Formula, System, Method, Remark, Result
"bond-breaking step HCOOH* → HCOO* + H* on oxygen-precovered ruthenium (0001), 5.9 O nm⁻²", supercell area of 1.02 nm², rev-vdW-DF2, this method missed its lab check on clean surfaces' barriers, "forward activation barrier from the adsorbed reactant 0.56 eV; Ea,rev (from separately adsorbed products) 1.02 eV; change in transition-state energy from the clean surface, with both energies relative to the gas 0.09 eV"
dissociation of adsorbed SiHF₂ into adsorbed SiF₂ and H on Ir(100), -, optB88-vdW//rev-vdW-DF2, the same calculation in rev-vdW-DF2 missed its lab check; the saddle is mainly another motion than the bond's breaking, forward activation barrier from the adsorbed reactant 0.02 eV
Al(C₂H₅)₃(ads) → Al(C₂H₅)₂(ads) + C₂H₅(ads) on the Al-terminated (110) surface of Al₃Ta at a N(CH₃)₂ precoverage of 2.9 nm⁻², supercell area of 1.4 nm², RPBE//rev-vdW-DF2, "it may split as it lands; the layer rearranges into a higher form than its reference, and a lower one may exist; the reactant is unbound in this method, so this means little", forward activation barrier from the adsorbed reactant 1.33 eV
reaction Cu(hfac)(vtms)* → Cu(CF3C(O)CC(CF3)O)(vtms)* + H* on Al-terminated θ-CuAl2(001) precovered with 1.6 hfac per nm², "1.83 nm² cell, hfac: hexafluoroacetylacetonate, vtms: vinyltrimethylsilane, SiC5H12", optB88-vdW//rev-vdW-DF2, "the same calculation in rev-vdW-DF2 missed its lab check on clean surfaces' barriers; the surface itself rearranges; the layer rearranges into a higher form than its reference, and a lower one may exist", "forward activation barrier from the adsorbed reactant 2.36 eV; apparent activation barrier, referenced to the gas-phase reactant -0.63 eV"
reaction iPr-amd* → CH3CH(CH2)NC(CH3)NCH(CH3)CH3* + H* on Ni/Si-terminated NiSi(010) (axes b < a < c), "iPr-amd: N,N'-diisopropylacetamidinate", RPBE//rev-vdW-DF2, "may include a sideways shift of the top layer, which this method favours", forward activation barrier from the adsorbed reactant 1.13 eV
the reaction CH3CH2C* → CH3CHC* + H* on Al-terminated D023-ZrAl3(110), -, r2SCAN+rVV10//rev-vdW-DF2, the same calculation in rev-vdW-DF2 missed its lab check, forward activation barrier from the adsorbed reactant 0.61 eV
the reaction RuHCl(CO)3* → RuCl(CO)3* + H* on Al/Ru-terminated RuAl(110), -, optB88-vdW//rev-vdW-DF2, the same calculation in rev-vdW-DF2 missed its lab check, forward activation barrier from the adsorbed reactant 0.06 eV
dissociation of adsorbed HCOOH into adsorbed COOH and H on Pt(111), -, RPBE//rev-vdW-DF2, -, "forward activation barrier from the adsorbed reactant 0.69 eV; apparent activation barrier, referenced to the gas-phase reactant 0.73 eV"
decomposition of CHNH₂* into CNH₂* and H* over the Mo/Si-terminated (110) facet of MoSi₂ in its tetragonal phase, -, optB88-vdW//rev-vdW-DF2, the same calculation in rev-vdW-DF2 missed its lab check, forward activation barrier from the adsorbed reactant 0.51 eV
surface reaction Ta(CH₃O)₄(NH₂)* → Ta(CH₃O)₃(NH₂)* + CH₃O* on the N termination of ε-phase TaN(101̄1), -, r2SCAN+rVV10//rev-vdW-DF2, the same calculation in rev-vdW-DF2 missed its lab check; a bond is so stretched that an adsorbate may be little more than its pieces, forward activation barrier from the adsorbed reactant 0.07 eV
the reaction (CH3)3CNH2* → CH3C(CH2)(CH3)NH2* + H* on Mo(110) precovered with 2.3 (Cp) per nm², 1.75 nm² cell, optB88-vdW//rev-vdW-DF2, the same calculation in rev-vdW-DF2 missed its lab check on clean surfaces' barriers, forward activation barrier from the adsorbed reactant 0.82 eV
Rh(cyclo-CCHCHCHCH)(C₂H₄)₂* → Rh(C₂H₄)₂* + cyclo-CCHCHCHCH* on Rh(100), -, rev-vdW-DF2, "this method missed its lab check; an adsorbate's ring lies on the surface, and has nearly left its metal; the saddle has no imaginary mode on a rigid slab", forward activation barrier from the adsorbed reactant 0.56 eV
elementary step Co(CO)₄* → Co(CO)₃* + CO* on the Al/Co termination of CoAl(110) in the presence of 17.6 preadsorbed Co atoms/nm², supercell area of 0.91 nm², r2SCAN+rVV10//rev-vdW-DF2, "the same calculation in rev-vdW-DF2 missed its lab check on clean surfaces' barriers; the energy of spin polarization is rev-vdW-DF2's; an adsorbed state may be short-lived; it may split as it lands; the slab's lower magnetic state isn't used; may be off by tenths of an eV, from the treatment of spin", forward activation barrier from the adsorbed reactant 0.20 eV
the reaction IrF6* → IrF5* + F* on Al/Ir-terminated IrAl(110) precovered with 2.9 CH3CH(CH2)CH3 per nm², 1.02 nm² cell, rev-vdW-DF2, this method missed its lab check on clean surfaces' barriers, forward activation barrier from the adsorbed reactant 0.14 eV
COH(ads) → CO(ads) + H(ads) on HfN(100) with mixed Hf/N termination, -, r2SCAN+rVV10//rev-vdW-DF2, the same calculation in rev-vdW-DF2 missed its lab check, forward activation barrier from the adsorbed reactant 0.88 eV
CH₃N(C)CHCO* → CH₃N(C)CH* + CO* on Co(0001), -, RPBE//rev-vdW-DF2, -, forward activation barrier from the adsorbed reactant 0.71 eV
the reaction Ni(iPr-dad)2* → Ni(iPr-dad)* + iPr-dad* on Al/Ni-terminated NiAl(110) precovered with 7.3 CH3 per nm², "1.64 nm² cell, iPr-dad: 1,4-diisopropyl-1,4-diazabutadiene", rev-vdW-DF2, this method missed its lab check on clean surfaces' barriers, "forward activation barrier from the adsorbed reactant 2.09 eV; apparent activation barrier, referenced to the gas-phase reactant 1.33 eV"
"SiH₂I₂* → SiH₂I* + I* on Cl-precovered, Si-terminated NbSi₂(101̄2) (9.1 Cl/nm²)", supercell area of 1.53 nm², RPBE//rev-vdW-DF2, "the surface itself rearranges; the layer rearranges into a lower form than its reference; it may split as it lands; the layer has a lower arrangement that the search missed; counts from the reactant's rearranged layer; the top may be too high, as its layer is in a higher form than the reactant's; the search may have missed a lower arrangement of the layer; may include a further rebuilding of the surface; the reactant is unbound in this method, so this means little", forward activation barrier from the adsorbed reactant 4.03 eV
reaction SiH3CH3* → CH3* + SiH3* on Ru/Si-terminated CsCl-type RuSi(110) precovered with 13.4 O per nm², supercell area of 0.97 nm², RPBE//rev-vdW-DF2, "the surface itself rearranges; the layer rearranges into a lower form than its reference; it may split as it lands; the layer has a lower arrangement that the search missed; counts from the reactant's rearranged layer; the top may be too high, as its layer is in a higher form than the reactant's; may include a further rebuilding of the surface; the reactant is unbound in this method, so this means little", forward activation barrier from the adsorbed reactant 4.64 eV
dissociation of adsorbed cyclo[C(CH₃)CH₂CH₂CH₂CH] into adsorbed cyclo[C(CH₃)CH₂CH₂CHCH] and adsorbed H on the Si-terminated ZrSi₂(021) slab (axis convention c < a < b), -, rev-vdW-DF2, this method missed its lab check, "forward activation barrier from the adsorbed reactant 0.93 eV; apparent activation barrier, referenced to the gas-phase reactant -0.14 eV"
"cleavage of chlorine from surface-bound SiCl₂I₂, with SiClI₂ and Cl both staying adsorbed, on Mo₅Si₃(110) terminated by silicon", -, rev-vdW-DF2, this method missed its lab check; DFT didn't follow the whole path, "forward activation barrier from the adsorbed reactant 0.02 eV; apparent activation barrier, referenced to the gas-phase reactant -0.76 eV"
the reaction Al(C2H5)3I* → Al(C2H5)2I* + C2H5* on Al/Cu-terminated η2-CuAl(001) (axes b < c < a), -, rev-vdW-DF2, this method missed its lab check, forward activation barrier from the adsorbed reactant 0.38 eV
the reaction Si3H8* → SiH3SiH2* + SiH3* on Co/Si-terminated CoSi(100) precovered with 2.6 acac per nm², "1.56 nm² cell, acac: acetylacetonate", rev-vdW-DF2, this method missed its lab check on clean surfaces' barriers; an adsorbate has partly split; it may split as it lands, forward activation barrier from the adsorbed reactant 0.98 eV
the reaction Rh(CH2CHCH2)(CO)2* → Rh(CH2CCH2)(CO)2* + H* on Si-terminated MnP-type RhSi(011) (axes b < a < c) precovered with 3.8 N(CH3)2 per nm², 1.58 nm² cell, r2SCAN+rVV10//rev-vdW-DF2, "the same calculation in rev-vdW-DF2 missed its lab check on clean surfaces' barriers; the barrier may be too low, as DFT didn't follow the whole path", "forward activation barrier from the adsorbed reactant 1.91 eV; apparent activation barrier, referenced to the gas-phase reactant -0.70 eV; change in transition-state energy from the clean surface, with both energies relative to the gas 0.49 eV"
reaction CH₂CHCH₂* → CH₂CCH₂* + H* on Ni-terminated δ-Ni₂Si(100) (axes b < a < c) precovered with 1.9 Cl per nm², supercell area of 1.05 nm², rev-vdW-DF2, this method missed its lab check on clean surfaces' barriers, "forward activation barrier from the adsorbed reactant 1.25 eV; change in transition-state energy from the clean surface, with both energies relative to the gas 0.13 eV"
reaction Ni(CH3N(CH3)CH2C(CH3)O)(dmap)* → Ni(dmap)* + CH3N(CH3)CH2C(CH3)O* on Al-terminated Ni2Al3(10-11), dmap: 1-dimethylamino-2-propoxide, rev-vdW-DF2, this method missed its lab check; a bond is so stretched that an adsorbate may be little more than its pieces, forward activation barrier from the adsorbed reactant 0.92 eV
Si(CH₃)₃(OH)* → Si(CH₃)₃* + OH* on W(110), -, r2SCAN+rVV10//rev-vdW-DF2, the same calculation in rev-vdW-DF2 missed its lab check, "forward activation barrier from the adsorbed reactant 0.57 eV; apparent activation barrier, referenced to the gas-phase reactant -0.67 eV"
the reaction CH3CNCH3* → CH3CNCH2* + H* on Co/Si-terminated CoSi2(110), -, r2SCAN+rVV10//rev-vdW-DF2, the same calculation in rev-vdW-DF2 missed its lab check, forward activation barrier from the adsorbed reactant 1.10 eV